Computed values

At the r²SCAN level, MnLa2SiN4 in I-4 shows a formation energy of -1.17 eV per atom.
At the r2SCAN+rVV10 fit to orders, Monte Carlo level, Tc2RbCsCl6 in Fm-3m (transition: Néel) shows a Néel temperature by the fit to orders of 652 K.
At the GGA-PBE level, CrB4 (chromium tetraboride) in Pnnm shows a shear modulus of 263.2 GPa and a Young's modulus of 596 GPa.
According to r²SCAN, BiLuBa2O6 in C2/m has a formation energy of -2.68 eV per atom.
According to r²SCAN, Ba2EuTaO6 in Fm-3m has a volume of 15.6 Å³ per atom.
According to HSE, K4OCl2 in I4/mmm has a calculated least direct gap of 2.19 eV.
At the r2SCAN+rVV10 level, YPaO4 in I41/amd shows a formation energy of -4.08 eV per atom.
According to GGA-PBE, CdCu2Ca5 in I4/mcm has a formation energy of -0.19 eV per atom.
At the r²SCAN level, MgEu in Pm-3m shows a bulk modulus of 24 GPa.
At the r2SCAN+rVV10 level, Eu2SF2 in P-3m1 shows a volume of 19.6 Å³ per atom.
At the r2SCAN+U level, Fe2Sr2O5 in Fmmm shows a formation energy of -2.39 eV per atom. Measurements on Fe2Sr2O5 (Ima2) find a formation enthalpy of -509.6 kcal/mol (298 K).
According to GGA-PBE, CeOs3IrB4 in P2 has a formation energy of -0.45 eV per atom.
According to r²SCAN, wurtzite-stannite copper iron tin sulphide has a spin polarisation of a current along its best direction of 0.0 %, a largest altermagnetic splitting of 0.00 eV, a mean altermagnetic splitting of 0.000 eV and a lead of the best altermagnetic order over the best other of -5.5 meV per magnetic atom.
According to r²SCAN, KB2O3F in P3 has a shear modulus of 36 GPa and a Young's modulus of 88 GPa.
According to HSE, NaBiHf2O6 in C2/m has a calculated least direct gap of 4.37 eV.
According to HSEsol, InLuN2 in I4_1/amd has a calculated least direct gap of 2.44 eV and a density of 10.36 g/cm³.
According to r2SCAN+rVV10, LaSbN2 in P2_12_12_1 has a volume of 17.6 Å³ per atom.
At the r²SCAN level, Ru2FeGa in Fm-3m shows a lead of parallel spins over the best other order of -44 meV per magnetic atom.
According to r²SCAN, Na3OI in P6_3/mmc has a formation energy of -1.32 eV per atom.
According to r²SCAN, Ba2Sb in I422 has a largest atomic moment of 0.20 μB, a magnetisation of 0.07 T, a size of the spin polarisation at Fermi level of 35 % and a lead of parallel spins over the best other order of 42 meV per magnetic atom.
At the PBEsol+DMFT at 600 K, paramagnetic level, Ga4MnCdS8 in P-4 (double counting: following, kelvin: 600) shows a gap of the paramagnet by DMFT of 2.7 eV, a paramagnet's largest lasting local moment along one axis by DMFT of 4.8 μB and a largest instantaneous local moment along one axis by DMFT of 4.79 μB.
According to r²SCAN, OsMgF6 in R-3 has a volume of 12.7 Å³ per atom.
At the r²SCAN level, Co4Zr5Sc3Si8 in Pm shows a formation energy of -0.87 eV per atom.
According to HSE, Cs2NaAcI6 in R-3 has a calculated least direct gap of 4.76 eV.